Task: estimate the HSE06+BSE result for SrAl<sub>4</sub>O<sub>7</sub> in No. 15 (biaxially strained by +2% in the (001) plane, cell otherwise fixed).
Answer: refractive index at 589 nm with excitons 1.716
When unstrained SrAl4O7 (C2/c) is measured, the refractive index is 1.64 (at 589 nm, greatest principal value).

Q: What does HSE06+BSE give for GeSi<sub>2</sub>N<sub>4</sub> in No. 227 (2.5 GPa)?
A: The refractive index at 589 nm with excitons is 2.325.

Task: estimate the HSE06+BSE result for Rb<sub>2</sub>Li<sub>2</sub>SSe in No. 99.
Answer: refractive index at 589 nm with excitons 2.225

Task: estimate the HSE06+BSE result for LaLu3O6 in R3.
Answer: refractive index at 589 nm with excitons 2.092